Calculated properties

titanium disilicide (TiSi2) in Cmcm, vacancy-mediated Rh diffusion, on the Si site, paired with a V_Si, axes a < c < b by optB86b-vdW on r2SCAN geometries (remark: not checked against measurements) => solute–vacancy binding enthalpy at 0 K (positive when the pair is bound) -0.18 eV
amorphous In-Zn-O with In:Zn = 1:3, Zn atom (bonded to 4 O; 3.66 Å from the defect) at interstitial H (charge +1; as a hydroxyl; nearest metals Zn at 2.2 Å, Zn at 2.3 Å, Zn at 2.5 Å, Zn at 2.7 Å and Zn at 2.7 Å) by LAK on r2SCAN geometries (remark: such values missed their lab check; a learned potential made the glass) => electric quadrupole interaction constant C_Q(⁶⁷Zn) 23.4 MHz
the gas-phase dissociative electron attachment e⁻ + Sc(SMe)3 → Sc(SMe)2 + SMe⁻ by r2SCAN-D4//ωB97X-D3(BJ) (remark: not checked against measurements) => thermodynamic threshold energy at 0 K 2.07 eV
surface I-transfer reaction between Al(N(CH3)2)2* and CuI* yielding Al(N(CH3)2)2I* and Cu* on Al/Cu-terminated η2-CuAl(001) (b < c < a) by RPBE//rev-vdW-DF2 => E_TS − E_IS, with the reactants adsorbed separately as the initial state 0.85 eV
aluminum nitride (AlN) in P6_3mc, Ni_Al at a c-type screw threading dislocation, b = [0001], line direction [0001], lowest-energy core found, one defect every 10.0 Å along the line by DFT-r2SCAN (remark: this method missed its lab check in Si) => binding energy to the dislocation in charge state -1 (positive = attractive) 2.72 eV, binding energy to the dislocation in charge state +1 (positive = attractive) 4.24 eV, binding energy to the dislocation in charge state 0 (positive = attractive) 2.61 eV
a free-standing (111) film of 6 cation layers cut from monoclinic (P21/c) HfO2, bare, doped with 1 Si for Hf per 49 Å² cell, dopants in the outermost cation layer by r2SCAN+rVV10 (remark: not checked against measurements; the k-mesh can miss a band edge) => ionization energy of the surface near the dopants 7.29 eV, ionization energy at the surface far from the dopants 6.96 eV, electron affinity (EA) at the face closest to the dopants 2.99 eV, E_EA at the face opposite the dopant side 2.66 eV, theoretical energy gap (counting any surface states) 4.30 eV
the reaction Ni(cyclo[CCHCHCHCH])(Cp)* → Ni(Cp)* + cyclo[CCHCHCHCH]* on Al-terminated Ni2Al3(10-11) by rev-vdW-DF2 (remark: this method puts whole depositions too far uphill) => ΔE_r (each adsorbed species calculated separately) -0.73 eV
pristine GaN (10-10) facet, Al atom (in C2H5Al; bonded to C, and to 2 N and Ga of the surface) of reacted AlEt3 (split into C2H5Al (on Ga and N) and 2 × C2H5 (on Ga)), adsorbate coverage of 1.01 per nm² by r2SCAN on r2SCAN+rVV10 geometries (remark: other products may be lower) => ground-state QTAIM charge of Al 2.29 e, QTAIM charge of Al in the presence of the core hole, including the hole's charge 2.31 e, screening electrons gained by the adsorbate with the core hole (Bader count, which overstates charge transfer) 0.50